Calculated properties

Crystal  Space group  Case  Theory  Remark  Calculated band gap Eg [eV]  experimental value
Hf2SnGeO8  Cmm2  -  hybrid DFT (HSE06)  -  4.36  -
AlGeP  P3m1  -  hybrid DFT (HSE06)  -  1.29  -
chromium(VI) fluoride (CrF6)  R-3  P = 1 GPa  DFT (r2SCAN)  -  2.08  -
Ge2N2O  Cc  -  hybrid DFT (HSE06)  -  4.29  -
LaY2Al9  R-3m  -  WC  -  0.00  -
aluminium nitride (AlN)  F-43m  -  hybrid DFT (HSE06)  -  4.64  band gap 5.34 eV (zinc blende, indirect)
Mg2CoCu3  R-3m  -  HISS  -  0.00  -
LuPtGe3  I4mm  constrained to the LaPtGe3 lattice  r2SCAN-L  -  0.00  -
Mg6RhIn2  P-62m  -  hybrid DFT (HSE06)  -  0.00  -
Hg4SeTe3  Pmm2  -  hybrid DFT (HSE06)  -  0.00  -
aluminium arsenide (AlAs)  -  -  GW (G0W0 from HSE06)  -  2.34  band gap 2.16 eV (approximate)
L12 Au3Li  -  -  DFT-LDA  -  0.00  -
Fe5Ni  P4/mmm  +3% [001] uniaxial strain, lateral dimensions fixed  hybrid DFT (HSE06)  not the ground state  0.00  -
Sr2Ca2Mg2AsP3  Cm  +1.5% shear strain between [001] and [010]  DD-r2SCANH  -  2.11  -
Ca2CuN2  I4/mmm  -  hybrid DFT (HSE06)  -  0.00  -
RbLiZrF6  P312  constrained to the CsLiZrF6 lattice  MS-PBEl  -  7.46  -